Compound; Case; Theory; Remark; Result
gaseous IrCp(CO)(thf); name: carbonyl(cyclopentadienyl)(tetrahydrofuran)iridium; G0W0@ωB97X-D3(BJ)//ωB97X-D3(BJ); not checked against measurements; "ionisation energy of occupied level 19, counted from the highest, degenerate levels grouped 17.8 eV; ionisation energy of occupied level 20, counted from the highest, degenerate levels grouped 17.8 eV; ionisation energy of occupied level 21, counted from the highest, degenerate levels grouped 20.3 eV; ionisation energy of occupied level 22, counted from the highest, degenerate levels grouped 20.6 eV; ionisation energy of occupied level 23, counted from the highest, degenerate levels grouped 22.4 eV; ionisation energy of occupied level 24, counted from the highest, degenerate levels grouped 24.4 eV"
gaseous TiCl3(acac); name: (acetylacetonato)trichlorotitanium; G0W0@ωB97X-D3(BJ)//ωB97X-D3(BJ); not checked against measurements; "ionisation energy of occupied level 19, counted from the highest, degenerate levels grouped 16.2 eV; ionisation energy of occupied level 20, counted from the highest, degenerate levels grouped 17.3 eV; ionisation energy of occupied level 21, counted from the highest, degenerate levels grouped 17.6 eV; ionisation energy of occupied level 22, counted from the highest, degenerate levels grouped 18.9 eV; ionisation energy of occupied level 23, counted from the highest, degenerate levels grouped 20.3 eV; ionisation energy of occupied level 24, counted from the highest, degenerate levels grouped 23.6 eV"
gaseous IrF2Cl2; name: dichlorodifluoroiridium; G0W0@ωB97X-D3(BJ)//ωB97X-D3(BJ); not checked against measurements; "ionisation energy of occupied level 19, counted from the highest, degenerate levels grouped 16.6 eV; ionisation energy of occupied level 20, counted from the highest, degenerate levels grouped 17.3 eV; ionisation energy of occupied level 21, counted from the highest, degenerate levels grouped 17.8 eV; ionisation energy of occupied level 22, counted from the highest, degenerate levels grouped 18.2 eV; ionisation energy of occupied level 23, counted from the highest, degenerate levels grouped 18.7 eV; ionisation energy of occupied level 24, counted from the highest, degenerate levels grouped 25.6 eV"
gaseous FeI2(CO); name: carbonyldiiodoiron; G0W0@ωB97X-D3(BJ)//ωB97X-D3(BJ); not checked against measurements; "ionisation energy of occupied level 19, counted from the highest, degenerate levels grouped 21.0 eV; ionisation energy of occupied level 20, counted from the highest, degenerate levels grouped 21.0 eV; ionisation energy of occupied level 21, counted from the highest, degenerate levels grouped 37.4 eV"
gaseous Cu(hfac); name: (hexafluoroacetylacetonato)copper; G0W0@ωB97X-D3(BJ)//ωB97X-D3(BJ); not checked against measurements; "ionisation energy of occupied level 19, counted from the highest, degenerate levels grouped 18.6 eV; ionisation energy of occupied level 20, counted from the highest, degenerate levels grouped 20.4 eV; ionisation energy of occupied level 21, counted from the highest, degenerate levels grouped 21.0 eV; ionisation energy of occupied level 22, counted from the highest, degenerate levels grouped 22.1 eV; ionisation energy of occupied level 23, counted from the highest, degenerate levels grouped 23.7 eV; ionisation energy of occupied level 24, counted from the highest, degenerate levels grouped 24.6 eV"
gaseous MoO(Me-amd)2; name: bis(N,N'-dimethylacetamidinato)oxomolybdenum; G0W0@ωB97X-D3(BJ)//ωB97X-D3(BJ); not checked against measurements; "ionisation energy of occupied level 19, counted from the highest, degenerate levels grouped 16.4 eV; ionisation energy of occupied level 20, counted from the highest, degenerate levels grouped 17.3 eV; ionisation energy of occupied level 21, counted from the highest, degenerate levels grouped 21.2 eV; ionisation energy of occupied level 22, counted from the highest, degenerate levels grouped 23.0 eV; ionisation energy of occupied level 23, counted from the highest, degenerate levels grouped 23.9 eV; ionisation energy of occupied level 24, counted from the highest, degenerate levels grouped 25.9 eV"
gaseous acac; name: the neutral radical of the acetylacetonato ligand; G0W0@ωB97X-D3(BJ)//ωB97X-D3(BJ); not checked against measurements; "ionisation energy of occupied level 19, counted from the highest, degenerate levels grouped 17.9 eV; ionisation energy of occupied level 20, counted from the highest, degenerate levels grouped 19.6 eV; ionisation energy of occupied level 21, counted from the highest, degenerate levels grouped 23.2 eV; ionisation energy of occupied level 22, counted from the highest, degenerate levels grouped 24.4 eV; ionisation energy of occupied level 23, counted from the highest, degenerate levels grouped 25.3 eV; ionisation energy of occupied level 24, counted from the highest, degenerate levels grouped 32.3 eV"
gaseous Hf(MeCp)2(OMe); name: methoxobis(methylcyclopentadienyl)hafnium; G0W0@ωB97X-D3(BJ)//ωB97X-D3(BJ); not checked against measurements; "ionisation energy of occupied level 19, counted from the highest, degenerate levels grouped 17.9 eV; ionisation energy of occupied level 20, counted from the highest, degenerate levels grouped 21.2 eV; ionisation energy of occupied level 21, counted from the highest, degenerate levels grouped 21.3 eV; ionisation energy of occupied level 22, counted from the highest, degenerate levels grouped 22.2 eV; ionisation energy of occupied level 23, counted from the highest, degenerate levels grouped 23.7 eV; ionisation energy of occupied level 24, counted from the highest, degenerate levels grouped 26.7 eV"
gaseous ZrCpF2; name: (cyclopentadienyl)difluorozirconium; G0W0@ωB97X-D3(BJ)//ωB97X-D3(BJ); not checked against measurements; "ionisation energy of occupied level 19, counted from the highest, degenerate levels grouped 34.4 eV; ionisation energy of occupied level 20, counted from the highest, degenerate levels grouped 36.3 eV; ionisation energy of occupied level 21, counted from the highest, degenerate levels grouped 37.6 eV; ionisation energy of occupied level 22, counted from the highest, degenerate levels grouped 37.6 eV; ionisation energy of occupied level 23, counted from the highest, degenerate levels grouped 38.5 eV"
gaseous TaCl5(NHMe2); name: pentachloro(dimethylamine)tantalum; G0W0@ωB97X-D3(BJ)//ωB97X-D3(BJ); not checked against measurements; "ionisation energy of occupied level 19, counted from the highest, degenerate levels grouped 25.2 eV; ionisation energy of occupied level 20, counted from the highest, degenerate levels grouped 29.9 eV"
gaseous Si(NMe2)(OMe)2; name: (dimethylamido)dimethoxosilicon; G0W0@ωB97X-D3(BJ)//ωB97X-D3(BJ); not checked against measurements; "ionisation energy of occupied level 19, counted from the highest, degenerate levels grouped 20.6 eV; ionisation energy of occupied level 20, counted from the highest, degenerate levels grouped 22.5 eV; ionisation energy of occupied level 21, counted from the highest, degenerate levels grouped 23.0 eV; ionisation energy of occupied level 22, counted from the highest, degenerate levels grouped 27.8 eV; ionisation energy of occupied level 23, counted from the highest, degenerate levels grouped 30.8 eV; ionisation energy of occupied level 24, counted from the highest, degenerate levels grouped 31.3 eV"
gaseous Rh(C5Me5)(cod); name: (1,5-cyclooctadiene)(pentamethylcyclopentadienyl)rhodium; G0W0@ωB97X-D3(BJ)//ωB97X-D3(BJ); not checked against measurements; "ionisation energy of occupied level 19, counted from the highest, degenerate levels grouped 14.6 eV; ionisation energy of occupied level 20, counted from the highest, degenerate levels grouped 15.0 eV; ionisation energy of occupied level 21, counted from the highest, degenerate levels grouped 15.3 eV; ionisation energy of occupied level 22, counted from the highest, degenerate levels grouped 16.1 eV; ionisation energy of occupied level 23, counted from the highest, degenerate levels grouped 16.6 eV; ionisation energy of occupied level 24, counted from the highest, degenerate levels grouped 16.8 eV"
gaseous Ni(C2Me2)(CO)3; name: (2-butyne)tricarbonylnickel; G0W0@ωB97X-D3(BJ)//ωB97X-D3(BJ); not checked against measurements; "ionisation energy of occupied level 19, counted from the highest, degenerate levels grouped 25.4 eV; ionisation energy of occupied level 20, counted from the highest, degenerate levels grouped 34.6 eV"
gaseous MnBr(CO)2; name: bromodicarbonylmanganese; G0W0@ωB97X-D3(BJ)//ωB97X-D3(BJ); not checked against measurements; ionisation energy of occupied level 19, counted from the highest, degenerate levels grouped 35.9 eV
gaseous Mo(CO)5(py); name: pentacarbonyl(pyridine)molybdenum; G0W0@ωB97X-D3(BJ)//ωB97X-D3(BJ); not checked against measurements; "ionisation energy of occupied level 19, counted from the highest, degenerate levels grouped 17.6 eV; ionisation energy of occupied level 20, counted from the highest, degenerate levels grouped 18.3 eV; ionisation energy of occupied level 21, counted from the highest, degenerate levels grouped 18.5 eV; ionisation energy of occupied level 22, counted from the highest, degenerate levels grouped 18.8 eV; ionisation energy of occupied level 23, counted from the highest, degenerate levels grouped 21.4 eV; ionisation energy of occupied level 24, counted from the highest, degenerate levels grouped 25.1 eV"
gaseous La(NH2)(NEtMe)2; name: amidobis(ethylmethylamido)lanthanum; G0W0@ωB97X-D3(BJ)//ωB97X-D3(BJ); not checked against measurements; "ionisation energy of occupied level 19, counted from the highest, degenerate levels grouped 23.2 eV; ionisation energy of occupied level 20, counted from the highest, degenerate levels grouped 23.7 eV; ionisation energy of occupied level 21, counted from the highest, degenerate levels grouped 24.2 eV; ionisation energy of occupied level 22, counted from the highest, degenerate levels grouped 24.6 eV; ionisation energy of occupied level 23, counted from the highest, degenerate levels grouped 25.3 eV; ionisation energy of occupied level 24, counted from the highest, degenerate levels grouped 26.8 eV"